{"formula": "orthorhombic Mo2C(010) on CuAl2-type FeSn2(110)", "xc": "r2SCAN+rVV10", "ideal work of separation [J m-2]": 3.20, "shortest film–substrate distance [Å]": 2.00, "Φ(film) − Φ(substrate) [eV]": -0.02}
{"formula": "hexagonal Tc(10-11) on zircon-type HfSiO4(110)", "xc": "r2SCAN+rVV10", "shortest film–substrate distance [Å]": 2.05, "interfacial dipole shift [eV]": 0.24}
{"formula": "rhombohedral Bi(01-12) on hexagonal AlN(10-10)", "xc": "r2SCAN+rVV10", "shortest film–substrate distance [Å]": 2.61, "interfacial dipole shift [eV]": -0.27}
{"formula": "cubic ScAl3(111) on orthorhombic Ge2ON2(100)", "xc": "r2SCAN+rVV10", "shortest film–substrate distance [Å]": 1.90, "interfacial dipole shift [eV]": -2.93}
{"formula": "TiSi2(111) (Fddd) on trirutile MgSb2O6(100)", "xc": "r2SCAN+rVV10", "remark": "this method failed a lab check: work of separation", "ideal work of separation [J m-2]": 2.49}
{"formula": "hexagonal Hf(0001) on hexagonal Pt2Si3(0001)", "xc": "r2SCAN+rVV10", "ideal work of separation [J m-2]": 4.17, "shortest film–substrate distance [Å]": 2.57, "Φ(film) − Φ(substrate) [eV]": 0.13}
{"formula": "Pm-3n Nb3Au(100) on C2221 Y3TaO7(010)", "xc": "r2SCAN+rVV10", "shortest film–substrate distance [Å]": 2.17, "interfacial dipole shift [eV]": 1.07}
{"formula": "Immm K2PtS2(011) on Fm-3m PbS(100)", "xc": "r2SCAN+rVV10", "ideal work of separation [J m-2]": 0.41, "shortest film–substrate distance [Å]": 3.10, "interfacial dipole shift [eV]": -1.09}
{"formula": "tetragonal AgGaSe2(101) on tetragonal CuInSe2(101)", "xc": "r2SCAN+rVV10", "work of separation W_sep [J m-2]": 1.09, "shortest cross-interface distance d_min [Å]": 2.41, "potential step due to the interface dipole [eV]": 0.10}
{"formula": "rhombohedral Sb2Te3(0001) on cubic InP(111)B", "xc": "r2SCAN+rVV10", "ideal work of separation [J m-2]": 0.43, "shortest film–substrate distance [Å]": 3.16, "interfacial dipole shift [eV]": -0.45}
{"formula": "SnSe2 monolayer on a VSe2 electrode", "xc": "r2SCAN+rVV10", "Wad (unrelaxed) [J m-2]": 0.253, "vertical separation dz at the interface [Å]": 3.446, "WF of the contact [eV]": 5.226, "vacuum level shift on adding the 2D layer [eV]": 0.100}
{"formula": "Pt2Si on Si(110), with segregated Ga", "xc": "r2SCAN with HSE06 band edges", "remark": "this method failed its lab check", "barrier height ΦBn [eV]": 0.68, "barrier height ΦBp [eV]": 0.44}
{"formula": "Ru3W on amorphous Al2O3", "xc": "DFT-r2SCAN", "remark": "a learned potential made the glass", "separated-electrode WF [eV]": 4.422, "W_sep (unrelaxed) [J m-2]": 1.772}
{"formula": "Ag(111) on NbSi2(0001) (C40 structure)", "xc": "r2SCAN+rVV10", "ideal work of separation [J m-2]": 2.26, "work of adhesion (lesser of the work of separation and twice the metal surface energy) [J m-2]": 2.26, "contact angle (CA) [deg]": 34, "film–substrate separation [Å]": 2.29}
{"formula": "amorphous SiO2/largely crystalline HfO2 with a layer of B-Ca oxide containing 50% B and 50% Ca", "xc": "r2SCAN with HSE06's opening", "remark": "a learned potential made the glass", "calculated energy gap of the slab [eV]": 4.931}
{"formula": "NaCl-type ThP(100) on t-ZrO2(001)", "xc": "r2SCAN+rVV10", "remark": "this method failed a lab check: work of separation", "ideal work of separation [J m-2]": 1.11}